## Tl2Mg2(SO4)3 in P213
HSE results
magnetic moment per atom: 0.00 Bohr magnetons per atom

## ZnBe$_{2}$S$_{3}$ in No. 44
r²SCAN results
modulus of elasticity in shear: 56 GPa
E-modulus: 138 GPa

## Dy$_{4}$VMn$_{3}$BeB$_{15}$ in No. 6
r²SCAN results
remark: 4f moments left out
magnetic moment per atom: 0.00 Bohr magnetons per atom

## LiPa$_{2}$Ru$_{4}$Sn in No. 123
r²SCAN results
atomic volume: 17.6 Å³/atom

## Na$_{3}$In$_{2}$Hf$_{4}$N$_{8}$F in No. 164
HSE results
atomic volume: 12.6 Å³/atom

## shandite Co$_{3}$InSnS$_{2}$
r²SCAN results
modulus of elasticity in shear: 72 GPa
E-modulus: 178 GPa

## MoO(SO$_{4}$) in No. 2
r2SCAN+U results
bulk modulus B$_{0}$: 66 GPa

## NbMo2Al in P42/mmc
r2SCAN, for the best-conducting or the mean polarisation results
remark: above a zero of ε1 at 0.50 eV that is too damped to count
ħω_p of the lowest plasmon (most conductive polarisation or polarisation average): 20.41 eV

## HgZn$_{4}$Te$_{5}$ in No. 160
HSE06+D3 results
computed VBM–CBM gap: 1.46 eV

## Ca$_{2}$PbGeTe$_{4}$ in No. 8
r2SCAN+rVV10 results
atomic volume: 32.2 Å³/atom

## HgZn$_{3}$Se$_{4}$ in No. 215, temperature: 300, grain: 50, mass of: Hg, mass: 65.4
Boltzmann equation in r2SCAN+rVV10, with Hg's mass set to 65.4 results
direction-averaged κ$_{L}$ (50 nm grains, 300 K, r²SCAN phonon BTE, one element's mass changed): 2.49 W/m-K

## vanadium(IV) oxide(B) in No. 12
GGA-PBEsol results
average transport spin polarization P (phonon scattering only): 100 %
phonon-limited current spin polarization P, maximized over direction: 100 %
magnitude of the average transport spin polarization (electron–phonon scattering only): 100 %
lowest principal resistivity ρ$_{min}$ at room temperature (phonon scattering only): 131.51 uOhm cm